Computed values

ωB97X-D3(BJ) predicts that the reactant complex of the gas-phase ligand exchange Ti(N(CH3)2)3Cp + AlH3 → TiH(N(CH3)2)3 + AlH2Cp (2S+1 = 1) has a Ti-C distance (bond that the reaction breaks) of 2.34 Å, a Ti-C Mayer bond order (bond that the reaction breaks) of 2.07, a Al-H distance (bond that the reaction breaks) of 1.61 Å, a Al-H Mayer bond order (bond that the reaction breaks) of 0.87, a Ti-H distance (bond that the reaction forms) of 3.36 Å and a Ti-H Mayer bond order (bond that the reaction forms) of 0.10.